DFT results

compound  functional  remark  valence offset (film less substrate) [eV]  conduction offset (film less substrate) [eV]
cubic InSb(100)/chalcopyrite ZnSnSb2(100) heterojunction, fit 3  r2SCAN+rVV10 with dielectric-dependent hybrid r2SCAN band edges  not checked against measurements  -0.08  -0.34